Q: What does r2SCAN give for the MnPt3B (2 1 0) surface (space group Pm-3m, No. 221) (remark: perhaps lowered by a distortion)?
A: The surface energy γ is 0.9 J m-2.